Simulation summary

Q: What does HSE06 on r2SCAN+rVV10 geometries give for zinc blende ZnO with Sc on 8.33% of the cation sites and compensating vacancies on 4.17% of the cation sites (stress-free, one quasi-random Zn42Sc4O48 cell) (remark: this method missed its lab check)?
A: The calculated band gap (counting any defect levels) is 2.71 eV.